DFT results

Compound, System, Functional, Remark, Result
solid Zr2(acac)2(OiPr)6, "molecular crystal, space group P-1, 1 formula unit per primitive cell", PBE0-D4//rev-vdW-DF2, "the same calculation in rev-vdW-DF2 missed its lab check on differences between like compounds; melting and decomposition are ignored; this method overstates metal-organics' vapor pressures, on average over tenfold; the volume may be wrong, to judge by measurements", decimal logarithm of the saturated vapour pressure in Pa at 25 °C -0.6; decimal logarithm of the saturated vapour pressure in Pa at 100 °C 4.1; decimal logarithm of the saturated vapour pressure in Pa at 150 °C 6.2; decimal logarithm of the saturated vapour pressure in Pa at 200 °C 7.9; T_sub at a vapor pressure of 1 Torr 338 K
solid Al(C7H9N)Cl3 (C7H9N has SMILES Cc1cncc(C)c1), "molecular crystal, space group P-1, 2 formula units per primitive cell, hypothetical packing copied from the Ga analogue", r2SCAN+rVV10//rev-vdW-DF2, the same calculation in rev-vdW-DF2 missed its lab check on differences between like compounds; melting and decomposition are ignored; a very soft mode may overstate the entropy and pressure, decimal logarithm of the saturated vapour pressure in Pa at 25 °C -4.0; decimal logarithm of the saturated vapour pressure in Pa at 100 °C 0.2; decimal logarithm of the saturated vapour pressure in Pa at 150 °C 2.1; decimal logarithm of the saturated vapour pressure in Pa at 200 °C 3.6; T_sub at a vapor pressure of 1 Torr 424 K
solid Zn(tmeda)Cl2, "molecular crystal, space group P21/c, 4 formula units per primitive cell", r2SCAN+rVV10//rev-vdW-DF2, the same calculation in rev-vdW-DF2 missed its lab check on differences between like compounds; melting and decomposition are ignored, decimal logarithm of the saturated vapour pressure in Pa at 25 °C -6.5; decimal logarithm of the saturated vapour pressure in Pa at 150 °C 0.0; decimal logarithm of the saturated vapour pressure in Pa at 200 °C 1.6; decimal logarithm of the saturated vapour pressure in Pa at 250 °C 2.9; T_sub at a vapor pressure of 1 Torr 491 K
solid Ru(C4H6)(CO)3 (C4H6 has SMILES C=CC=C), "molecular crystal, space group Pnma, 4 formula units per primitive cell, hypothetical packing copied from the Fe analogue", r2SCAN+rVV10//rev-vdW-DF2, the same calculation in rev-vdW-DF2 missed its lab check on differences between like compounds; melting and decomposition are ignored, decimal logarithm of the saturated vapour pressure in Pa at -50 °C -2.7; decimal logarithm of the saturated vapour pressure in Pa at 0 °C 0.6; decimal logarithm of the saturated vapour pressure in Pa at 25 °C 1.8; decimal logarithm of the saturated vapour pressure in Pa at 50 °C 2.8; T_sub at a vapor pressure of 1 Torr 307 K